Calculated properties

* BeRh2O4 (Fd-3m, No. 227): HSE06 hybrid DFT ΔEf -1.36 eV atom⁻¹
* BiNi2O2(PO4) (Cmcm, No. 63): r2SCAN+U total magnetic moment per atom 0.00 μ_B/atom
* SrSiO2(OH)2 (Fdd2): r2SCAN meta-GGA total magnetic moment per atom 0.00 μ_B/atom
* Ni3Pt7B (P3m1), (0001) surface: r2SCAN meta-GGA H2O adsorption energy (r2SCAN) -0.27 eV, NH3 adsorption energy (r2SCAN) -0.57 eV, r²SCAN relative adsorption energy ΔΔE_ads(H2O − NH3) 0.30 eV
* La4Cu3Si3HI (P3m1, No. 156): r2SCAN meta-GGA (remark: the magnetic order is undecided) maximum local magnetic moment 0.07 μ_B, saturation magnetisation μ_0M_s 0.03 T, absolute value of the spin polarization at EF 35 %
* BiGeSe2I(10-14) (P63mc, No. 186): r2SCAN+D4 surface energy σ 0.33 J/m2
* Fe4Co5(110) (I4/mmm, No. 139): r2SCAN meta-GGA surface energy σ 2.47 J/m2
* Si9O17Te (P21, No. 4): r2SCAN meta-GGA calculated energy gap 3.58 eV